First-principles data

Compound  Symmetry  Case  Method  Remark  Result
Ti(OiPr)4 adsorbed on bare β-Si3N4(0001)  -  associative (non-dissociative) adsorption at 0.67 nm⁻²  rev-vdW-DF2//r2SCAN+rVV10  not checked against measurements; the surface is metastable, as it has a lower form  adsorption energy E_ads (negative = exothermic) -5.50 eV
hafnium metal (Hf)  P6_3/mmc  Ir diffusion via vacancies, substituting for Hf, as a complex with a vacant Hf site  optB86b-vdW on r2SCAN geometries  not checked against measurements  barrier to migration parallel to the (001) plane 0.93 eV; upper limit on the migration energy for diffusion in all three dimensions 1.00 eV; highest transition-state energy among the impurity hops, referenced to the ground-state impurity–vacancy complex 0.93 eV; impurity–vacancy binding energy (positive if attractive) 0.17 eV
amorphous silicon oxycarbide with 9% C and no H (modelled as Si42C10O64)  -  reaction Si-O + CH3OH → Si-OCH3 + H-O of one molecule with one Si-O bond, at one 1.68 Å bond picked for a low product, with the attacked Si bonded to 3 O and 1 C, and the leaving O to 2 Si at an angle of 125° to the bond  transition-state theory on r2SCAN+rVV10  not checked against measurements; the glass is a bond-switching model; no tunnelling or back reaction  decadic logarithm of the kinetic prefactor in s⁻¹ with the zero-point vibrational term at 25 °C 13.3; lg k at 400 °C (rate constant k in s⁻¹, reactant molecule already beside the bond) 10.8; log₁₀ of the pseudo-first-order rate constant per bond in s⁻¹, in equilibrium with gas at 1 bar and 400 °C 6.5; decadic logarithm of the kinetic prefactor in s⁻¹ with the zero-point vibrational term at 400 °C 12.7; lg k at 900 °C (rate constant k in s⁻¹, reactant molecule already beside the bond) 11.4; log₁₀ of the pseudo-first-order rate constant per bond in s⁻¹, in equilibrium with gas at 1 bar and 900 °C 5.6
bare monoclinic HfO2(-111)  -  reaction Si2H6 → SiH3* + SiH3* (dissociative adsorption), 1.31 nm² cell  RPBE//r2SCAN+rVV10  r2SCAN+rVV10 missed its lab check on barriers; a barrierless path may exist; a higher saddle may lie on the way  ΔE‡, largest minimum-to-saddle rise 0.33 eV; ETS relative to the separated reactants 0.74 eV; reverse barrier, largest rise from a minimum to a saddle 0.77 eV; overall kinetic barrier (largest E_later − E_earlier over all pairs of states) 0.74 eV
aqueous half-reaction [WO2F3(OH)]²⁻ + H⁺ + e⁻ ⇌ [WOF3(OH)2]²⁻  -  -  r2SCAN-D4/SMD//B3LYP-D4 with no outer waters  the same calculation in ωB97M-V/SMD missed its lab check; the method's mean absolute error on like measurements is 0.26 V  standard reduction potential E° versus the standard hydrogen electrode -0.88 V
cobalt metal (Co)  Fm-3m  Mn_Co + O_i defect complex, 108-site supercell, 3.09 Å separation, 3 shared host neighbours, O coordinated by 6 Co, parallel moments  DFT (r2SCAN)  -  relaxation volume change ΔV_rel on pairing 0.1 Å3; largest shift in position of any host atom 0.17 Å; partial charge on manganese from Bader analysis 0.49 e; shortest Mn-Co interatomic distance 2.49 Å; Mn off-site displacement 0.06 Å; partial charge on oxygen from Bader analysis -1.16 e
Cu  Fm-3m  1/2⟨110⟩ edge dislocation, Burgers vector 1/2⟨110⟩, line along ⟨112⟩, glide plane (111), dipole array with cores 22 Å apart  DFT (PBEsol)  not checked against measurements; includes a splitting whose width the cell sets  E_core (rc = b) 0.075 eV/Å
hydroxylated β-Ga2O3(010), with 5.8 terminal OH and 5.8 bridging OH per nm²  -  reaction O-H* + SiH2Cl2 → O-SiH2Cl* + HCl (first ligand exchange), simulation box cross-sectional area: 1.37 nm2  RPBE//r2SCAN+rVV10  not checked against measurements; includes a rearrangement of the surface; other bonds change too  pre-reaction adsorption energy (negative = energetically favorable) 0.82 eV
wurtzite ZnO  P63mc  Ag on Zn's site next to Al on Zn's site, charge +1, spin 1/2, about C1 symmetry  hybrid DFT (HSE06)  -  combined contribution of all silver atoms to the net spin magnetisation 0.42 electrons; combined contribution of all aluminum atoms to the net spin magnetisation 0.00 electrons; combined contribution of all oxygen atoms to the net spin magnetisation 0.56 electrons; combined contribution of all zinc atoms to the net spin magnetisation 0.02 electrons
H3O⁺-assisted cleavage of the Ti–N bond in Ti(OH)3-NH2 (a model cluster for the oxidized titanium nitride surface) by HF in water  -  3 additional explicit water molecules, 1 M preassociated etchant, incoming ligand binds to the metal first  PBE0-D3(BJ)/SMD//B3LYP-D4  this method missed its lab check; includes the metal's uptake of water; the metal may hold too few waters  ΔG of the product complex vs. separated reactants (25 °C) -90.3 kJ/mol
single interstitial Ni atom in a-LaAlO3  -  in the +3 charge state, mean over the most stable site of each cell  DFT (r2SCAN)  a learned potential made the glass  atoms-in-molecules (AIM) charge on Ni 1.28 e; N↑ − N↓ 1 Bohr magnetons
BN  F-43m  Mn on B's site, charge 0, spin 2, about D2d symmetry, nucleus: B with 4 N at 1.56 Å, 3.62 Å from the atom with the most spin, mean of 6 alike  hybrid DFT (HSE06)  the ground state is unsure  boron-11 quadrupole coupling constant (QCC) -0.04 MHz; Voronoi spin population of the atom 0.000 electrons